Computed values

Within HSE06 on r²SCAN geometries, an In atom (neighbours O at 2.07, 2.11, 2.12, 2.15 and 2.17 Å; nearest metal In at 3.24 Å; 4.57 Å from the defect) at an O vacancy holding one H (charge 0; as H on metal; the missing O was bonded to 2 In, 1 Ga and 1 Zn; nearest metals Zn at 1.7 Å, Ga at 1.9 Å, In at 2.3 Å, In at 2.6 Å and In at 3.9 Å) in low-density amorphous InGaZnO4 (5.24 g/cm³) (remark: not checked against measurements; a learned potential made the glass; this method's Ga and In couplings were 30 to 70% too small in two measured radicals; the isotropic part lacks core polarization; this form is never the stable one in HSE06) is found to have an isotropic hyperfine parameter a for In-115 of 79.0 MHz, a smallest-magnitude eigenvalue of the In-115 hyperfine matrix of 77.0 MHz, a principal value of A(¹¹⁵In) with the second-largest magnitude of 77.0 MHz and a largest-magnitude principal value of the ¹¹⁵In hyperfine tensor of 83.0 MHz. An In atom (neighbours O at 2.09, 2.11, 2.13, 2.21 and 2.32 Å; nearest metal In at 2.99 Å; 1.93 Å from the defect) at an O vacancy with one H 3.3 Å away (charge 0; as H on metal; the missing O was bonded to 2 In, 1 Ga and 1 Zn; the metals nearest to the vacant site are In at 1.9 Å, In at 2.0 Å, In at 2.6 Å, In at 2.8 Å and Ga at 3.4 Å) in amorphous In-Ga-Zn oxide (In:Ga:Zn = 2:3:1) was studied in HSE06 on r²SCAN geometries (remark: not checked against measurements; a learned potential made the glass; this method's Ga and In couplings were 30 to 70% too small in two measured radicals; the isotropic part lacks core polarization; this form is never the stable one in HSE06), where its isotropic hyperfine parameter a for In-115 equals 830 MHz, its smallest-magnitude eigenvalue of the In-115 hyperfine matrix equals 782 MHz, its principal value of A(¹¹⁵In) with the second-largest magnitude equals 784 MHz and its largest-magnitude principal value of the ¹¹⁵In hyperfine tensor equals 924 MHz. An In atom (neighbours O at 2.09, 2.16, 2.20, 2.27, 2.27 and 2.27 Å; nearest metal Ga at 3.25 Å; 5.6 Å from the defect) at an O vacancy holding one H (charge 0; as H on metal; the missing O was bonded to 2 In and 1 Ga; nearest metals In at 2.0 Å, Ga at 2.2 Å, Ga at 2.9 Å, In at 3.3 Å and In at 3.6 Å) in In-Ga-O in the amorphous phase (In:Ga at. ratio 3:1) was studied in r2SCAN (remark: not checked against measurements; a learned potential made the glass; it may ionize in a larger cell; this method's Ga and In couplings were 30 to 70% too small in two measured radicals; the isotropic part lacks core polarization; this form is never the stable one in HSE06), where its isotropic hyperfine parameter a for In-115 equals 176 MHz, its smallest-magnitude eigenvalue of the In-115 hyperfine matrix equals 174 MHz, its principal value of A(¹¹⁵In) with the second-largest magnitude equals 174 MHz and its largest-magnitude principal value of the ¹¹⁵In hyperfine tensor equals 179 MHz. Within HSE06 on r²SCAN geometries, the metal with the most spin at an O vacancy holding one H (charge 0; with one electron trapped on metals) in amorphous In-Ga-Zn oxide (In:Ga:Zn = 1:2:1) (remark: not checked against measurements; a learned potential made the glass; this method's Ga and In couplings were 30 to 70% too small in two measured radicals; the isotropic part lacks core polarization; such forms are almost never the stable ones; some sites may ionize in a larger cell) is found to have an isotropic ¹¹⁵In hyperfine coupling, mean over 10 sites where that is In of 4971 MHz, a ¹¹⁵In isotropic hyperfine parameter a_iso (lower end of the range over 10 sites where that metal is In) of 2311 MHz, a ¹¹⁵In isotropic hyperfine parameter a_iso (upper end of the range over 10 sites where that metal is In) of 8398 MHz and an A_iso of ¹¹⁵In, 1σ scatter over 10 sites where that is In of 2285 MHz. Within LAK on r²SCAN geometries, an In atom (neighbours O at 2.08, 2.15, 2.22, 2.24 and 2.62 Å; nearest metal In at 3.13 Å; 3.65 Å from the defect) with the most spin in its sphere at an O vacancy (charge +1; the missing O was bonded to 3 In; nearest metals In at 2.2 Å, In at 2.3 Å, In at 2.8 Å, Zn at 3.6 Å and In at 3.7 Å) in a-In–Ga–Zn–O with cation ratio In:Ga:Zn = 10:1:1 (remark: not checked against measurements; a learned potential made the glass; it may ionize in a larger cell; the isotropic part lacks core polarization; this form is never the stable one in HSE06) is found to have an isotropic hyperfine parameter a for In-115 of 2865 MHz, a smallest-magnitude eigenvalue of the In-115 hyperfine matrix of 2801 MHz, a principal value of A(¹¹⁵In) with the second-largest magnitude of 2805 MHz and a largest-magnitude principal value of the ¹¹⁵In hyperfine tensor of 2989 MHz. Within r2SCAN, an In atom (neighbours O at 2.07, 2.12, 2.17 and 2.22 Å; H at 1.94 Å; nearest metal In at 3.25 Å; 1.94 Å from the defect) at an O vacancy holding one H (charge 0; as H on metal; the missing O was bonded to 2 In, 1 Ga and 1 Zn; nearest metals Zn at 1.9 Å, Ga at 2.0 Å, In at 2.5 Å, In at 3.0 Å and In at 3.6 Å) in amorphous In-Ga-Zn oxide (In:Ga:Zn = 3:2:1) (remark: not checked against measurements; a learned potential made the glass; it may ionize in a larger cell; this method's Ga and In couplings were 30 to 70% too small in two measured radicals; the isotropic part lacks core polarization; this form is never the stable one in HSE06) is found to have an isotropic hyperfine parameter a for In-115 of 485 MHz, a smallest-magnitude eigenvalue of the In-115 hyperfine matrix of 467 MHz, a principal value of A(¹¹⁵In) with the second-largest magnitude of 469 MHz and a largest-magnitude principal value of the ¹¹⁵In hyperfine tensor of 519 MHz. An In atom (neighbours O at 2.01, 2.03, 2.24 and 2.43 Å; nearest metal In at 2.99 Å; 3.12 Å from the defect) with the most spin in its sphere at an O vacancy holding one H (charge 0; as H on metal; the missing O was bonded to 3 In; nearest metals In at 2.1 Å, In at 2.1 Å, In at 2.2 Å, In at 3.1 Å and Zn at 3.5 Å) in In-Zn-O in the amorphous phase (In:Zn at. ratio 5:1) was studied in HSE06 on r²SCAN geometries (remark: not checked against measurements; a learned potential made the glass; the structure isn't a minimum in HSE06; it may ionize in a larger cell; this method's Ga and In couplings were 30 to 70% too small in two measured radicals; the isotropic part lacks core polarization; this form is never the stable one in HSE06), where its isotropic hyperfine parameter a for In-115 equals 2948 MHz, its smallest-magnitude eigenvalue of the In-115 hyperfine matrix equals 2854 MHz, its principal value of A(¹¹⁵In) with the second-largest magnitude equals 2858 MHz and its largest-magnitude principal value of the ¹¹⁵In hyperfine tensor equals 3132 MHz. Within r2SCAN, the metal with the most spin at an O vacancy (charge +1) in In-Ga-O in the amorphous phase (In:Ga at. ratio 1:2) (remark: not checked against measurements; a learned potential made the glass; this method's Ga and In couplings were 30 to 70% too small in two measured radicals; the isotropic part lacks core polarization; such forms are almost never the stable ones; some sites may ionize in a larger cell) is found to have an isotropic ¹¹⁵In hyperfine coupling, mean over 7 sites where that is In of 3570 MHz, a ¹¹⁵In isotropic hyperfine parameter a_iso (lower end of the range over 7 sites where that metal is In) of 1585 MHz, a ¹¹⁵In isotropic hyperfine parameter a_iso (upper end of the range over 7 sites where that metal is In) of 6219 MHz, an A_iso of ¹¹⁵In, 1σ scatter over 7 sites where that is In of 1629 MHz, a mean isotropic ⁶⁹Ga HFC over 21 sites where that is Ga of 1796 MHz and a minimum isotropic hyperfine coupling constant of ⁶⁹Ga over 21 sites where that is Ga of 799 MHz. Within LAK on r²SCAN geometries, an In atom (neighbours O at 2.04, 2.07, 2.08 and 2.08 Å; nearest metal Ga at 3.37 Å; 4.01 Å from the defect) at an O vacancy with one H 2.2 Å away (charge 0; as H on metal; the missing O was bonded to 3 Ga; the metals nearest to the vacant site are Ga at 1.6 Å, Ga at 1.7 Å, Ga at 2.4 Å, Ga at 3.7 Å and Ga at 3.7 Å) in a-In–Ga–Zn–O with cation ratio In:Ga:Zn = 1:4:1 (remark: not checked against measurements; a learned potential made the glass; the isotropic part lacks core polarization; this form is never the stable one in HSE06) is found to have an isotropic hyperfine parameter a for In-115 of 10.0 MHz, a smallest-magnitude eigenvalue of the In-115 hyperfine matrix of 9.8 MHz, a principal value of A(¹¹⁵In) with the second-largest magnitude of 10.0 MHz and a largest-magnitude principal value of the ¹¹⁵In hyperfine tensor of 10.3 MHz. An In atom (neighbours O at 2.11, 2.12, 2.14, 2.16 and 2.36 Å; nearest metal Ga at 2.98 Å; 2.35 Å from the defect) at an O vacancy with one H 2.3 Å away (charge 0; as H on metal; the missing O was bonded to 4 In; the metals nearest to the vacant site are In at 1.9 Å, In at 2.3 Å, In at 2.6 Å, In at 2.8 Å and In at 3.5 Å) in a-In–Ga–Zn–O with cation ratio In:Ga:Zn = 2:1:1 was studied in HSE06 on r²SCAN geometries (remark: not checked against measurements; a learned potential made the glass; this method's Ga and In couplings were 30 to 70% too small in two measured radicals; the isotropic part lacks core polarization; this form is never the stable one in HSE06), where its isotropic hyperfine parameter a for In-115 equals 226 MHz, its smallest-magnitude eigenvalue of the In-115 hyperfine matrix equals 212 MHz, its principal value of A(¹¹⁵In) with the second-largest magnitude equals 214 MHz and its largest-magnitude principal value of the ¹¹⁵In hyperfine tensor equals 253 MHz. An In atom (neighbours O at 2.06, 2.09, 2.10, 2.12 and 2.18 Å; nearest metal In at 3.19 Å; 2.17 Å from the defect) at an O vacancy with one H 2.9 Å away (charge 0; as H on metal; the missing O was bonded to 2 In, 1 Ga and 1 Zn; the metals nearest to the vacant site are Ga at 1.6 Å, In at 2.2 Å, In at 2.3 Å, Zn at 2.4 Å and Ga at 3.2 Å) in a-In–Ga–Zn–O with cation ratio In:Ga:Zn = 3:1:1 was studied in r2SCAN (remark: not checked against measurements; a learned potential made the glass; the structure isn't a minimum in HSE06; it may ionize in a larger cell; this method's Ga and In couplings were 30 to 70% too small in two measured radicals; the isotropic part lacks core polarization; this form is never the stable one in HSE06), where its isotropic hyperfine parameter a for In-115 equals 77.8 MHz, its smallest-magnitude eigenvalue of the In-115 hyperfine matrix equals 71.2 MHz, its principal value of A(¹¹⁵In) with the second-largest magnitude equals 73.2 MHz and its largest-magnitude principal value of the ¹¹⁵In hyperfine tensor equals 89.1 MHz. Within HSE06 on r²SCAN geometries, an In atom (neighbours O at 2.14, 2.17, 2.18, 2.24 and 2.27 Å; H at 1.93 Å; nearest metal Zn at 3.19 Å; 1.93 Å from the defect) at an O vacancy with one H 2.2 Å away (charge 0; as H on metal; the missing O was bonded to 2 In and 1 Ga; the metals nearest to the vacant site are Ga at 1.7 Å, In at 2.0 Å, In at 2.4 Å, Ga at 3.4 Å and Zn at 3.5 Å) in a-In–Ga–Zn–O with cation ratio In:Ga:Zn = 3:1:2 (remark: not checked against measurements; a learned potential made the glass; this method's Ga and In couplings were 30 to 70% too small in two measured radicals; the isotropic part lacks core polarization; this form is never the stable one in HSE06) is found to have an isotropic hyperfine parameter a for In-115 of 262 MHz, a smallest-magnitude eigenvalue of the In-115 hyperfine matrix of 244 MHz, a principal value of A(¹¹⁵In) with the second-largest magnitude of 246 MHz and a largest-magnitude principal value of the ¹¹⁵In hyperfine tensor of 294 MHz.